Computed values

Crystal; Space group; System; experimental value; Functional; Remark; Result
HgLiCsF6; P312, No. 149; -; -; GGA-PBEsol; -; density of states within about 0.4 eV of the Fermi energy 0.604 states/eV per atom
PdMn; P4/mmm; -; PdMn (CuAuI type, P4/mmm): ordered moment 4.4 μB (for Mn, 298 K, neutron diffraction); HSE; doubtful: it relaxed to a cell whose proportions differ from the given one's by over 8%; "density of states within about 0.4 eV of the Fermi energy 0.242 states/eV per atom; G_VRH 53.45 GPa; VRH Young's modulus 139.9 GPa; highest spin moment of any atom 4.515 μ_B; VRH Poisson's ratio 0.308; polycrystalline longitudinal elastic wave velocity v_l 4.721 km/s"
Y2Pt10In3Ga; Amm2; on the lattice of Y2Pt10Al3Ga; -; SCAN+rVV10; -; density of states within about 0.4 eV of the Fermi energy 0.267 states/eV per atom
W4CoP; P4/mcc; -; -; optB88-vdW; -; density of states within about 0.4 eV of the Fermi energy 0.519 states/eV per atom
Ti2VMoS8; Pmm2; -; -; LDA; -; density of states within about 0.4 eV of the Fermi energy 0.448 states/eV per atom
Ni5PtSi6; Pmm2, No. 25; -; -; HSE; -; density of states within about 0.4 eV of the Fermi energy 0.208 states/eV per atom
LuCu6S8; Fm-3m; -; -; GGA-PBEsol; -; "density of states within about 0.4 eV of the Fermi energy 0.344 states/eV per atom; G_VRH 14.62 GPa; VRH Young's modulus 41.14 GPa; elastic stiffness constant C11 99.20 GPa; elastic stiffness constant C12 61.48 GPa; elastic stiffness constant C44 12.31 GPa"
MgMnSn; P4/nmm; spins ferromagnetic; -; v2-sregTM; -; "density of states within about 0.4 eV of the Fermi energy 0.607 states/eV per atom; spin polarization around the Fermi energy -25.22 %; highest spin moment of any atom 2.555 μ_B"
Cr2MnGeS6; R3, No. 146; R3 order with 25% unlike pairs; -; GGA-PBEsol; -; "density of states within about 0.4 eV of the Fermi energy 0.432 states/eV per atom; spin polarization around the Fermi energy -62.32 %; highest spin moment of any atom 2.580 μ_B; energy measured from that of the R3 ordering with an unlike-pair fraction of 100% 0.102 meV/atom"
PdSiTe; Pca2_1, No. 29; +3% biaxial strain in the (100) plane, other dimensions held; -; GGA-PBEsol; doubtful: the average over energy may be far from the value at the Fermi level itself, and can even change the other way; density of states within about 0.4 eV of the Fermi energy 0.239 states/eV per atom
Ni3CoTa4Si4; Pmm2, No. 25; -; -; vdW-DF-C09; -; density of states within about 0.4 eV of the Fermi energy 0.436 states/eV per atom
IrPt9Mg2; P4/mmm, No. 123; -; -; PBEsol+SOC; -; "density of states within about 0.4 eV of the Fermi energy 0.933 states/eV per atom; magnitude of the largest atomic orbital magnetic moment 0.029 μ_B"
WSb2; Pnnm, No. 58; -; -; LDA; -; density of states within about 0.4 eV of the Fermi energy 0.759 states/eV per atom
WNb; P4/mmm, No. 123; -; -; r²SCAN; -; "density of states within about 0.4 eV of the Fermi energy 0.699 states/eV per atom; total energy with respect to the Fd-3m-ordered phase 18.24 meV/atom"
Ag2As2S7; C2/m, No. 12; -; -; TPSS; -; density of states within about 0.4 eV of the Fermi energy 0.599 states/eV per atom
NbTiSb; Pnma, No. 62; -; -; r2SCAN+rVV10; -; density of states within about 0.4 eV of the Fermi energy 0.553 states/eV per atom